Calculated properties

PBEsol+DMFT predicts that CuMoFe₂Pt₄ in P4/mmm has a largest lasting moment of a d shell in the paramagnet of 2.600 μB and a largest instantaneous moment of a d shell of 2.820 μB.
PBEsol+DMFT predicts that Ti₃NO₂ in P3̄m1 has a largest lasting moment of a d shell in the paramagnet of 0.418 μB, a largest instantaneous moment of a d shell of 1.610 μB and a mass enhancement of the quasiparticles of 1.430.